Computed values

According to harmonic transition-state theory on r2SCAN+rVV10//rev-vdW-DF2, the reaction Al(iPr-amd)* → Al* + iPr-amd* on Al/Cu-terminated θ-CuAl2(101) (iPr-amd: N,N'-diisopropylacetamidinate) (remark: the same calculation in rev-vdW-DF2 missed its lab check on barriers; the saddle has no imaginary mode on a rigid slab; the surface itself rearranges) has a log10 of the forward rate constant in s⁻¹ at 200 °C of 4.4, a log10 of the forward rate constant in s⁻¹ at 300 °C of 5.7, a log10 of the forward rate constant in s⁻¹ at 400 °C of 6.6 and a log10 of the site-normalized backward rate constant in s⁻¹ at unit coverages, 300 °C of 6.1.
According to harmonic transition-state theory on r2SCAN+rVV10//rev-vdW-DF2, the reaction of adsorbed Rh(CH2CHCH2)3 with adsorbed O to give adsorbed Rh(CH2CHCH2)2 and adsorbed CH2CHCH2O on Rh(111) pre-covered with 10.2 O atoms per nm² (1.57 nm² cell) (remark: the same calculation in rev-vdW-DF2 missed its lab check on clean surfaces' barriers; an adsorbed state may be short-lived; only an estimate, as no saddle converged; the slab's lower magnetic state isn't used; may be too fast, as any rise to the separated fragments isn't counted) has a lg(kf/s⁻¹) at 200 °C, site-normalised, unit coverages of 0.2 and a lg(kf/s⁻¹) at 300 °C, site-normalised, unit coverages of 2.6.
According to harmonic transition-state theory on r2SCAN+rVV10//rev-vdW-DF2, SiHCl3(ads) → SiCl3(ads) + H(ads) over Si-precovered (14.4 per nm²) Ru/Si-terminated RuSi(110) of the CsCl type (0.97 nm² cell) (remark: the same calculation in rev-vdW-DF2 missed its lab check on clean surfaces' barriers) has a log10 of the forward rate constant in s⁻¹ at 200 °C of 2.6, a log10 of the forward rate constant in s⁻¹ at 300 °C of 4.2, a log10 of the forward rate constant in s⁻¹ at 400 °C of 5.4 and a log10 of the fraction of gas-phase collisions with the surface that lead to reaction at 300 °C of -8.4.
At the harmonic transition-state theory on r2SCAN+rVV10//rev-vdW-DF2 level, CH3CH2CH2CH3* dissociating to CH3CH2CH2CH2* + H* on Al/Cu-terminated η2-CuAl(001) (b < c < a) (remark: the same calculation in rev-vdW-DF2 missed its lab check on barriers) shows a log10 of the forward rate constant in s⁻¹ at 200 °C of -2.0, a log10 of the forward rate constant in s⁻¹ at 300 °C of 0.4, a log10 of the forward rate constant in s⁻¹ at 400 °C of 2.1, a log10 of the site-normalized backward rate constant in s⁻¹ at unit coverages, 300 °C of 0.7 and a log10 of the fraction of gas-phase collisions with the surface that lead to reaction at 300 °C of -11.5.
According to harmonic transition-state theory on RPBE//rev-vdW-DF2, ZrCl4* + H* → ZrCl3* + HCl* on Al-terminated D0₂₃-ZrAl3(110) has a lg(kf/s⁻¹) at 200 °C, site-normalised, unit coverages of -9.5, a lg(kf/s⁻¹) at 300 °C, site-normalised, unit coverages of -5.3, a lg(kf/s⁻¹) at 400 °C, site-normalised, unit coverages of -2.3 and a log10 of the site-normalized backward rate constant in s⁻¹ at unit coverages, 300 °C of 10.1.
According to harmonic transition-state theory on rev-vdW-DF2, the reaction Si2Cl6* → 2 SiCl3* on Si-terminated C54-TiSi2(111) precovered with 3.3 (Cp) per nm² (1.82 nm² cell) (remark: this method missed its lab check on clean surfaces' barriers; only an estimate, as no saddle converged; may be too fast, as any rise to the separated fragments isn't counted) has a log10 of the forward rate constant in s⁻¹ at 200 °C of -9.1, a log10 of the forward rate constant in s⁻¹ at 300 °C of -4.9, a log10 of the forward rate constant in s⁻¹ at 400 °C of -2.0 and a decadic logarithm of the reactive sticking coefficient at 300 °C in the absence of blocking by the layer of -17.4.
According to harmonic transition-state theory on RPBE//rev-vdW-DF2, the surface reaction Si3H8* → SiH3SiH2SiH2* + H* on silicon-terminated Mo3Si(110) precovered with 3.0 CO/nm² (1.35 nm² cell) (remark: it may split as it lands) has a log10 of the forward rate constant in s⁻¹ at 200 °C of 11.6, a log10 of the forward rate constant in s⁻¹ at 300 °C of 12.0 and a log10 of the forward rate constant in s⁻¹ at 400 °C of 12.2.
According to harmonic transition-state theory on optB88-vdW//rev-vdW-DF2, HCHO(a) → HCO(a) + H(a) on Ti5Si3(0001)-Si/Ti (remark: the same calculation in rev-vdW-DF2 missed its lab check on barriers; the program warned about an electronic state) has a log10 of the forward rate constant in s⁻¹ at 200 °C of 5.2, a log10 of the forward rate constant in s⁻¹ at 300 °C of 6.6, a log10 of the forward rate constant in s⁻¹ at 400 °C of 7.5, a log10 of the site-normalized backward rate constant in s⁻¹ at unit coverages, 300 °C of -4.0 and a log10 of the fraction of gas-phase collisions with the surface that lead to reaction at 300 °C of 0.0.
According to harmonic transition-state theory on optB88-vdW//rev-vdW-DF2, the dissociation of Al(CH3CH(CH2)CH3)3Cl* into Al(CH3CH(CH2)CH3)2Cl* and CH3CH(CH2)CH3* on Al-terminated NiAl(100) (remark: the same calculation in rev-vdW-DF2 missed its lab check on barriers) has a log10 of the forward rate constant in s⁻¹ at 200 °C of 9.6, a log10 of the forward rate constant in s⁻¹ at 300 °C of 10.2, a log10 of the forward rate constant in s⁻¹ at 400 °C of 10.7 and a log10 of the site-normalized backward rate constant in s⁻¹ at unit coverages, 300 °C of 0.0.
According to harmonic transition-state theory on optB88-vdW//rev-vdW-DF2, the reaction AlH(CH2CHCH2)* → Al(CH2CHCH2)* + H* on Al-terminated Ni2Al3(10-11) (remark: the same calculation in rev-vdW-DF2 missed its lab check on barriers) has a log10 of the forward rate constant in s⁻¹ at 200 °C of 9.5, a log10 of the forward rate constant in s⁻¹ at 300 °C of 10.2, a log10 of the forward rate constant in s⁻¹ at 400 °C of 10.7 and a log10 of the site-normalized backward rate constant in s⁻¹ at unit coverages, 300 °C of 10.5.
At the harmonic transition-state theory on rev-vdW-DF2 level, the surface reaction N2O_ads → N2_ads + O_ads on Ir(111) with 7.8 × 10¹⁴ cm⁻² of preadsorbed Cl (1.03 nm² cell) (remark: this method missed its lab check on clean surfaces' barriers; the layer rearranges into a higher form than its reference, and a lower one may exist; the search may have missed a lower arrangement of the layer) shows a log10 of the forward rate constant in s⁻¹ at 200 °C of 6.4, a log10 of the forward rate constant in s⁻¹ at 300 °C of 7.0, a log10 of the forward rate constant in s⁻¹ at 400 °C of 7.5, a log10 of the site-normalized backward rate constant in s⁻¹ at unit coverages, 300 °C of -3.3 and a decadic logarithm of the reactive sticking coefficient at 300 °C in the absence of blocking by the layer of -5.9.
At the harmonic transition-state theory on optB88-vdW//rev-vdW-DF2 level, the surface reaction Al(CH3)* + H* = Al* + CH4* on the Al/Ru-terminated (110) facet of RuAl (remark: the same calculation in rev-vdW-DF2 missed its lab check on barriers) shows a lg(kf/s⁻¹) at 200 °C, site-normalised, unit coverages of -5.8, a lg(kf/s⁻¹) at 300 °C, site-normalised, unit coverages of -2.6, a lg(kf/s⁻¹) at 400 °C, site-normalised, unit coverages of -0.3 and a log10 of the site-normalized backward rate constant in s⁻¹ at unit coverages, 300 °C of 1.3.
At the harmonic transition-state theory on r2SCAN+rVV10//rev-vdW-DF2 level, Si2H6_ad → SiH3SiH2_ad + H_ad on RhSi(011) (MnP-type, Si-terminated, axes b < a < c) (remark: the same calculation in rev-vdW-DF2 missed its lab check on barriers; further bonds break past the saddle) shows a log10 of the forward rate constant in s⁻¹ at 200 °C of 13.0, a log10 of the forward rate constant in s⁻¹ at 300 °C of 13.1 and a log10 of the forward rate constant in s⁻¹ at 400 °C of 13.1.
At the harmonic transition-state theory on r2SCAN+rVV10//rev-vdW-DF2 level, the decomposition of surface-bound RuCl4 to surface-bound RuCl3 and Cl on Ru(0001) with 7.9 coadsorbed NH per nm² (1.02 nm² cell) (remark: the same calculation in rev-vdW-DF2 missed its lab check on clean surfaces' barriers; no saddle, and the path may rise further; may be too fast, as any rise to the separated fragments isn't counted; may be bound too weakly, as this method favours another spin) shows a log10 of the forward rate constant in s⁻¹ at 200 °C of 11.1, a log10 of the forward rate constant in s⁻¹ at 300 °C of 11.5, a log10 of the forward rate constant in s⁻¹ at 400 °C of 11.7 and a decadic logarithm of the reactive sticking coefficient at 300 °C in the absence of blocking by the layer of 0.0.
At the harmonic transition-state theory on r2SCAN+rVV10//rev-vdW-DF2 level, scission of surface-bound Co(CH2CHCH)(CO)3 into surface-bound Co(CO)3 and CH2CHCH on the Co/Si termination of CoSi2(110) (remark: the same calculation in rev-vdW-DF2 missed its lab check on barriers; further bonds break past the saddle) shows a log10 of the forward rate constant in s⁻¹ at 200 °C of 9.4, a log10 of the forward rate constant in s⁻¹ at 300 °C of 10.1, a log10 of the forward rate constant in s⁻¹ at 400 °C of 10.6 and a log10 of the site-normalized backward rate constant in s⁻¹ at unit coverages, 300 °C of -1.9.
According to harmonic transition-state theory on rev-vdW-DF2, the reaction SiI3N(C(CH3)(NCH(CH3)2))(CH(CH3)2)* → iPr-amd* + SiI3* on Ni/Si-terminated NiSi(010) (axes b < a < c) (iPr-amd: N,N'-diisopropylacetamidinate) (remark: this method missed its lab check on barriers; the surface itself rearranges; a lower, chelated state may have been missed; a lower path, on which other bonds change too, may exist; only an estimate, as no saddle converged; further bonds break past the saddle) has a log10 of the forward rate constant in s⁻¹ at 200 °C of 6.2, a log10 of the forward rate constant in s⁻¹ at 300 °C of 7.2 and a log10 of the forward rate constant in s⁻¹ at 400 °C of 7.9.